compound & space group & system & functional & result & measured \\
\hline
CoSnCl6 & R3 & sheet, 1 layer & rev-vdW-DF2 & magnetization M 0.4 μ_B/atom & - \\
MoReNi4 & C2/m & - & PET-OMat-S (machine-learned potential) & lowest zone-center optical phonon frequency (negative if imaginary) 108.7 cm^-1 & - \\
YNbO₄ (yttrium niobate) & P2₁ & - & DFT (PBE) & a-axis length 5.248 Å; b 5.224 Å; c-axis lattice parameter 5.429 Å; mass density 5.543 g/cc; average distance from each atom to its closest neighbor 2.019 Å; lattice parameter β (conventional cell) 98.35 ° & YNbO4 (β-fergusonite, C2/c): density = 5.57 g/cm³ (calculated from cell) \\
In₃GaSe₃S & P3m1 & point defect Gaᵢ⁰, periodic cell with 32 atoms & DFT-LDA & computed largest eigenvalue gap in the neighborhood of the Fermi level 0.512 eV; computed HOMO-LUMO energy gap ΔEHL 0.000 eV & - \\
SiGe4C7 & Cm & - & DFT (PBEsol) & density of states within about 0.4 eV of the Fermi energy 0.157 states/eV per atom & - \\
ZrTi₂N₃ & I4/mmm & point defect Nb_Ti, site fraction 1/10 & DFT (PBE) & ΔE_sub 1.2 eV & - \\
In₄AlGaAs₆ & Cm & - & DFT (PBEsol) & volume 26 Å3/atom & - \\
Al₃InAsSb₃ & R3m & - & PET-OMat-S (machine-learned potential) & volume 30 Å3/atom & - \\